DFT results

With r²SCAN+rVV10, we obtain for antipolar orthorhombic (Pbca) HfO2 doped with 6.25 cat.% B, charge-compensated by oxygen vacancies on 1.56% of the O sites (zero stress, one Hf30B2O63 special quasirandom structure (SQS)) a mean Bader charge of B of 2.42 e, a mean Bader charge of Hf of 2.73 e and a mean Bader charge of O of -1.38 e.
Calculations on antipolar orthorhombic (Pbca) HfO2 doped with 12.5 cat.% B, charge-compensated by oxygen vacancies on 3.12% of the O sites (zero stress, one Hf28B4O62 special quasirandom structure (SQS)) with r²SCAN+rVV10 yield a mean Bader charge of B of 2.42 e, a mean Bader charge of Hf of 2.73 e and a mean Bader charge of O of -1.39 e.
Calculations on t-Hf0.5Zr0.5O2:B (P42/nmc) with 12.5% B on the cation sublattice and 3.12% charge-compensating V_O on the O sublattice (zero stress, one Hf14Zr14B4O62 special quasirandom structure (SQS)) with r²SCAN+rVV10 (remark: the tetragonal cell is distorted, and is tetragonal only on average) yield a mean Bader charge of B of 2.42 e, a mean Bader charge of Hf of 2.72 e, a mean Bader charge of Zr of 2.68 e and a mean Bader charge of O of -1.38 e.